r2SCAN+rVV10 predicts that the (111) surface of spinel Y2CdS4 (Fd-3m) (ending in half a plane of Y over Cd) has a surface energy σ of 0.90 J/m². DFT (r2SCAN) predicts that LuNi4Cd(100) surface (F-43m) (top layer a half layer of Lu, then 2 Ni) has an outward relaxation of surface Lu atoms relative to the slab center of -0.26 Å.